| Formula | Space group | Case | Functional | Remark | Seebeck coefficient at 900 K (doping 1e+18 per cm³) [μV/K] | Seebeck coefficient at 900 K (doping 1e+19 per cm³) [μV/K] | Seebeck coefficient at 900 K (doping 1e+20 per cm³) [μV/K] | Seebeck coefficient at 900 K (doping 1e+21 per cm³) [μV/K] |
|---|---|---|---|---|---|---|---|---|
| orthorhombic Mg$_2$GaPN$_4$ | No. 31 | free holes | r²SCAN + SOC | - | 768 | 569 | 371 | 175 |
| K2SrBe2F8 | R-3m | holes | r²SCAN + SOC | The holes are so heavy that they may hop rather than move in bands, which the calculation assumes | 936 | 738 | 539 | 342 |
| monoclinic Ge$_2$SiS$_4$ | No. 14 | electrons as charge carriers | HSE06 + SOC | - | -744 | -546 | -348 | -153 |
| orthorhombic LiAlB$_{14}$ | No. 74 | free holes | HSE06 + SOC | - | 717 | 519 | 326 | 147 |